First-principles data

When Cs$_3$TlF$_6$ (space group I4/mmm, No. 139) is calculated with SevenNet-l3i5+D3(BJ) (machine-learned potential), the E$_f$ is -2.5 eV per atom.
When Hf$_2$S$_2$SeTe (space group P2$_1$/m, No. 11) is calculated with optB88-vdW (remark: doubtful: it includes the strain energy of another functional's geometry), the E$_f$ is -1.4 eV per atom.